Simulation summary

formula	system	functional	remark	result
zero-bias junction of FE Hf0.5Zr0.5O2(001) (Pca2_1) with Ta-terminated TaN(111) on both sides	8 cation planes thick, ordered alloy, rock-salt TaN strained to fit the film, abrupt single-domain model, polarization counted from cubic fluorite, with 1 O removed for each outermost cation at its top interface, polarized toward the top interface	r²SCAN+rVV10	not checked against measurements; an electrode reconstructed	out-of-plane zero-field polarization of the structure in the film's middle (counted from cubic fluorite) 48.7 μC/cm²; electric displacement field in the film's middle 47.5 μC/cm²; out-of-plane strain in the film's middle (relative to the bulk at the same in-plane lattice) 0.2 %
tetragonal P4mm KNbO3(001) ferroelectric capacitor with Ag(001) electrodes under short-circuit boundary conditions	17 cation planes thick, ending in NbO2, fcc Ag strained to fit the film, started as one domain, polarity named as it started	r²SCAN+rVV10	not checked against measurements; the film split into two opposed domains, so its polarization and field are only means; carriers spilled into the film in r2SCAN+rVV10, so barriers and fields reflect a pinned band edge, not the interface	out-of-plane zero-field polarization of the structure in the film's middle 9.3 μC/cm²
short-circuited metal-insulator-metal stack (metal: Mo(110), insulator: wurtzite Al0.67Sc0.33N(0001))	8 cation planes thick, ordered alloy with zigzag chains of the rarer cation, bcc Mo strained to fit the film, abrupt single-domain model, with Hf in place of all the outermost cations at its top interface, polarized toward the top interface	r²SCAN+rVV10	not checked against measurements	out-of-plane zero-field polarization of the structure in the film's middle (counted from the layered hexagonal structure) 105.7 μC/cm²; electric displacement field in the film's middle 106.1 μC/cm²; out-of-plane strain in the film's middle (relative to the bulk at the same in-plane lattice) 0.1 %; mean out-of-plane polar cation-anion offset in the bulk 0.50 Å
a shorted capacitor of tetragonal (P4mm) PbZr0.5Ti0.5O3 (001) between V(001) electrodes	17 cation planes thick, ending in PbO, ordered alloy, bcc V strained to fit the film, single domain	r²SCAN+rVV10	not checked against measurements; the electrode is strained by up to 5.3%; an interface reacted	out-of-plane zero-field polarization of the structure in the film's middle 83.0 μC/cm²; electric displacement field in the film's middle 82.4 μC/cm²; out-of-plane strain in the film's middle (relative to the bulk at the same in-plane lattice) 0.0 %
wurtzite Al0.75Y0.25N(0001) sandwiched between short-circuited Co(0001) electrodes	abrupt-interface single-domain model, film of 8 cation layers, zigzag-chain ordering of the minority cation, hcp Co coherently strained to the film	r²SCAN+rVV10	not checked against measurements	out-of-plane zero-field polarization of the structure in the film's middle (counted from the layered hexagonal structure) 116.0 μC/cm²; electric displacement field in the film's middle 116.8 μC/cm²; out-of-plane strain in the film's middle (relative to the bulk at the same in-plane lattice) 0.1 %; mean out-of-plane polar cation-anion offset in the bulk 0.57 Å
tetragonal P4mm BaTiO3(001) ferroelectric capacitor with Pt(001) electrodes under short-circuit boundary conditions	BaO-terminated, 17 cation planes thick, fcc Pt electrodes lattice-matched to the film, sharp monodomain model, top interface's terminal cations fully replaced by Sr, P pointing up, toward the top interface	r²SCAN+rVV10	not checked against measurements	out-of-plane zero-field polarization of the structure in the film's middle 33.7 μC/cm²; electric displacement field in the film's middle 33.5 μC/cm²; out-of-plane strain in the film's middle (relative to the bulk at the same in-plane lattice) 0.0 %; mean out-of-plane polar cation-anion offset in the bulk 0.14 Å
ferroelectric o-phase (Pca21) Hf0.5Zr0.5O2 (111) layer between two grounded Ru (0001) contacts	6 cation planes thick, ordered alloy, hcp Ru strained to fit the film, abrupt single-domain model, polarization counted from cubic fluorite, with In in place of all the outermost cations and 1/2 O removed for each outermost cation at its top interface, polarized away from the top interface	r²SCAN+rVV10	not checked against measurements	out-of-plane zero-field polarization of the structure in the film's middle (counted from cubic fluorite) 24.2 μC/cm²; electric displacement field in the film's middle 22.1 μC/cm²; out-of-plane strain in the film's middle (relative to the bulk at the same in-plane lattice) 0.0 %; mean out-of-plane polar cation-anion offset in the bulk 0.17 Å
a shorted capacitor of wurtzite Al0.67Sc0.33N (0001) between W(110) electrodes	8 cation planes thick, ordered alloy with zigzag chains of the rarer cation, bcc W strained to fit the film, abrupt single-domain model, with 2/3 N added for each outermost cation at its top interface, polarized toward the top interface	r²SCAN+rVV10	not checked against measurements	out-of-plane zero-field polarization of the structure in the film's middle (counted from the layered hexagonal structure) 111.4 μC/cm²; electric displacement field in the film's middle 114.6 μC/cm²; out-of-plane strain in the film's middle (relative to the bulk at the same in-plane lattice) 0.6 %; mean out-of-plane polar cation-anion offset in the bulk 0.50 Å